DFT results

Q: What does r2SCAN molecular dynamics give for the recoil ejection of Cl from the surface of HCl-modified Si(100) (5.1 HCl nm⁻² added to the bare p(2×2) buckled-dimer surface) (individual trajectory of chlorine recoiling perpendicularly outward from the very top of the slab, initial kinetic energy 5.14 eV, 1 Cl–Si bond to the surface, 0 K, 1.18 nm² cell)?
A: The F_restoring on Cl at t = 10.11 fs is 2.73 eV/Å, the F_restoring on Cl at t = 22.4 fs is 2.41 eV/Å, the F_restoring on Cl at t = 35.6 fs is 1.90 eV/Å, the F_restoring on Cl at t = 55.4 fs is 1.08 eV/Å and the F_restoring on Cl at t = 79.6 fs is 0.43 eV/Å.